Simulation summary

SevenNet-l3i5 (machine-learned potential) run on α-Ga, +3.6% biaxial strain in the (100) plane finished: lowest optical phonon at the zone centre (negative if imaginary) = 44.39 cm⁻¹
r2SCAN run on Cd2HfO6Sn in R3 finished: hole mass (harmonic mean over directions) = 2.509 m_e
PET-OMAD-S (machine-learned potential) run on GeSn in P6_3mc finished: volume = 28 Å³ per atom
PBE run on CoSe in Cmcm, -2% biaxial strain in the (001) plane finished: density of states within about 0.4 eV of the Fermi level = 0.960 states/eV per atom, energy relative to the unstrained cell = 6.346 meV/atom, mean in-plane stress, positive in tension = -3.204 GPa
r2SCAN run on Cd2Te3Zn in I-4m2 finished: volume = 33 Å³ per atom
MACE-MPA-0 (machine-learned potential) run on SeTe3Zn4 in P-4m2 finished: volume = 28 Å³ per atom
PBE run on B6Ni20Zr3 in Fm-3m finished: formation energy = -0.4 eV per atom
PBE run on Ag in Im-3m finished: density = 9.968 g/cm³, mean distance to the nearest neighbour = 2.858 Å, lattice constant a = 3.300 Å, mean distance from the Ag site to its 8 nearest neighbours = 2.858 Å [experimental value: Ag (Fm-3m): density 10.5 g/cm³ (bulk)]
MACE-MPA-0 (machine-learned potential) run on Al3As2InP2 in Pmm2, +3% biaxial strain in the (010) plane finished: energy relative to the unstrained cell = 19.23 meV/atom, mean in-plane stress, positive in tension = 4.276 GPa
PBE run on HfSi2Zr in Pmc2_1 finished: volume = 17 Å³ per atom
HSEsol run on cubic double perovskite O6Pb2SbSc finished: computed band gap = 4.1 eV
PBE+U run on EuPr2S4 in I-42d finished: lattice constant a = 8.718 Å, lattice constant c = 8.702 Å